Computed values

formula & symmetry & system & method & result \\
\hline
Ca$_{2}$Mg$_{2}$PAsI$_{2}$ & P2/m & - & PET-MAD-S 1.6+D3(BJ) (machine-learned potential) & formation enthalpy -1.38 eV per atom \\
Na$_{2}$Li$_{2}$TiO$_{4}$ & C2/m & in the unit cell of Na$_{2}$Li$_{2}$HfO$_{4}$ & DFT-r2SCAN & average nearest-neighbour interatomic distance 2.026 Å; average Ti-site bond length (6 nearest neighbors) 2.038 Å \\